{"formula": "H at a subsurface interstitial site of Al-terminated θ-CuAl2(001)", "case": "the most weakly bound atom of an adsorbed layer of 9.6 H atoms/nm² (7 per cell), with the others left on the surface, most stable site 2.15 to 5 Å deep", "xc": "rev-vdW-DF2", "remark": "this method missed its lab check on pure metals", "E − E(H on surface) [eV]": 0.40}
{"formula": "subsurface interstitial H under the Pt(111) surface", "case": "the most weakly bound atom of an adsorbed layer of 14.8 H atoms/nm² (7 per cell), with the others left on the surface, most stable site up to 2.15 Å deep", "xc": "BEEF-vdW on rescaled rev-vdW-DF2 geometries", "remark": "the same calculation in rev-vdW-DF2 missed its lab check on pure metals", "E − E(H on surface) [eV]": 0.60}